DFT results

a-ZrO2-coated a-Al2O3, O vacancy (charge +2; 1.7 Å into the amorphous ZrO2 from the interface; nearest its centre are O at 1.4 Å, Al at 1.6 Å and O at 1.7 Å) in a stack
functional: PBEsol on HSE06 geometries
remark: atoms' shifts narrowly missed their lab check; one small model of the interface; includes a wider rearrangement of the stack
defect-induced Zr 3d core-level binding-energy shift without final-state effects, for an individual atom 3.0 Å from the defect centre: 0.37 eV
defect-induced O 1s core-level binding-energy shift without final-state effects, for an individual atom 3.0 Å from the defect centre: 0.51 eV
defect-induced O 1s core-level binding-energy shift without final-state effects, for an individual atom 3.1 Å from the defect centre: 0.33 eV
defect-induced O 1s core-level binding-energy shift without final-state effects, for an individual atom 3.2 Å from the defect centre: 0.43 eV
defect-induced O 1s core-level binding-energy shift without final-state effects, for an individual atom 3.3 Å from the defect centre: 0.49 eV
defect-induced Zr 3d core-level binding-energy shift without final-state effects, for an individual atom 3.5 Å from the defect centre: 0.45 eV

orthorhombic Hf0.5Zr0.5O2 capacitor with TiN(111) electrodes and an excess of 5.6 oxygen atoms per nm², F on O's site (1.3 Å outside the electrode's outer plane that the polarization points away from; nearest its centre are F at 0.0 Å, Zr at 2.2 Å and Ti at 2.3 Å) in a stack
functional: PBEsol on r²SCAN geometries
remark: atoms' shifts narrowly missed their lab check; one small model of the interface; the oxide has a head-to-head domain wall
defect-induced Zr 3d core-level binding-energy shift without final-state effects, for an individual atom 2.2 Å from the defect centre: 0.20 eV
defect-induced initial-state Ti 2p binding-energy shift averaged over 2 atoms 2.3 Å from the defect center: -0.18 eV
defect-induced Ti 2p core-level binding-energy shift without final-state effects, for an individual atom 2.4 Å from the defect centre: -0.26 eV
defect-induced initial-state O 1s binding-energy shift averaged over 2 atoms 2.8 Å from the defect center: 0.05 eV
defect-induced N 1s core-level binding-energy shift without final-state effects, for an individual atom 2.9 Å from the defect centre: 0.03 eV
defect-induced initial-state O 1s binding-energy shift averaged over 3 atoms 2.9 Å from the defect center: 0.08 eV